We ran r²SCAN on a (010)-oriented surface of zirconium zinc silicide (Zr2ZnSi) (#38) (d_slab = 5.7 Å) and found that its surface energy is 2.25 J/m².
We ran r2SCAN+rVV10 on a (010)-oriented surface of Sr-Ni-Ga compound SrNi2Ga2 (#70) (d_slab = 7.8 Å) and found that its surface energy is 1.30 J/m².
When a (110)-oriented surface of Sc-Zr-Zn compound ScZr5Zn4 (#123) (d_slab = 9.2 Å) is calculated with PET-MAD-S 1.6 (machine-learned potential), the surface energy is 1.76 J/m².
When a (110)-oriented surface of SnSeTe (#62) (d_slab = 7.8 Å) is calculated with HSEsol (remark: doubtful: it includes the strain energy of another functional's geometry), the surface energy is 0.29 J/m².
When the (100) surface of HgZnSeTe (Pmn21) (8.5 Å film) is calculated with Stillinger-Weber (force field), the surface energy is 0.59 J/m².
When a (010)-oriented surface of lanthanum nickel oxide (LaNiO3) (#15) (d_slab = 8.2 Å) is calculated with r²SCAN (remark: doubtful), the surface energy is 1.28 J/m².
When a (010)-oriented surface of zirconium sulfide (Zr3S) (#63) (d_slab = 15.0 Å) is calculated with PET-MAD-S 1.6 (machine-learned potential), the surface energy is 1.72 J/m².
We ran HSE03+SOC on the (100) surface of YZrBi (I4/mmm) (8.5 Å film) (remark: doubtful: it includes the strain energy of another functional's geometry) and found that its surface energy is 1.27 J/m².
We ran r²SCAN on a (010)-oriented surface of ordered AlAs0.4Sb0.6 (#8) (d_slab = 6.3 Å) and found that its surface energy is 0.73 J/m².
We ran rev-vdW-DF2 on a (10-10)-oriented surface of Y-Ag-Al compound Y3Ag2Al (#164) (d_slab = 13.1 Å) (remark: doubtful: it includes the strain energy of another functional's geometry) and found that its surface energy is 1.27 J/m².
We ran PET-OMat-S (machine-learned potential) on a (110)-oriented surface of La-Sc-Al compound LaScAl2 (#123) (d_slab = 5.0 Å) and found that its surface energy is 0.91 J/m².
When a (100)-oriented surface of Ta-Pt compound Ta5Pt (#65) (d_slab = 10.0 Å) is calculated with EAM (force field), the surface energy is 2.30 J/m².
We ran PET-MAD-S 1.6 (machine-learned potential) on the (110) surface of Ra2SrPtO6 (Fm-3m) (9.1 Å film) and found that its surface energy is 1.28 J/m².
When the (110) surface of ScZrZn2 (Fm-3m) (4.7 Å film) is calculated with PET-MAD-S 1.6 (machine-learned potential), the surface energy is 1.41 J/m².
We ran HSEsol on the (010) surface of Hg2InSe (C2/m) (10.2 Å film) (remark: doubtful: it includes the strain energy of another functional's geometry) and found that its surface energy is 0.35 J/m².
We ran HSE on a (100)-oriented surface of magnesium zinc telluride (MgZn2Te3) (#119) (d_slab = 10.9 Å) and found that its surface energy is 0.30 J/m².
We ran GGA-PBEsol on a (100)-oriented surface of Sc-Ir-Ga compound ScIrGa (#62) (d_slab = 6.3 Å) and found that its surface energy is 1.61 J/m².
When a (100)-oriented surface of Y-Ag-Sn compound Y2Ag2Sn (#127) (d_slab = 15.2 Å) is calculated with MS0 (remark: doubtful: it includes the strain energy of another functional's geometry), the surface energy is 1.16 J/m².
We ran r²SCAN on the (110) surface of Pb3S2Br2 (C2/m) (8.0 Å film) and found that its surface energy is 0.24 J/m².
When a (100)-oriented surface of Y-Au compound YAu (#63) (d_slab = 5.5 Å) is calculated with PET-OMat-S (machine-learned potential), the surface energy is 1.01 J/m².
When a (110)-oriented surface of Au-Ag-Cu-In compound AuAgCuIn3 (#12) (d_slab = 4.7 Å) is calculated with GAM (remark: doubtful: it includes the strain energy of another functional's geometry), the surface energy is 0.52 J/m².
When the (11-20) surface of Sn2Ge3SeTe4 (R3m) (8.5 Å film) is calculated with GGA-PBEsol, the surface energy is 0.33 J/m².
When the (0001) surface of IrPt3Ni3 (R-3) (8.6 Å film) is calculated with PET-OMat-S (machine-learned potential), the surface energy is 1.69 J/m².
We ran BEEF-vdW on a (100)-oriented surface of niobium nitride (Nb3N) (#62) (d_slab = 13.7 Å) (remark: doubtful: it includes the strain energy of another functional's geometry) and found that its surface energy is 2.38 J/m².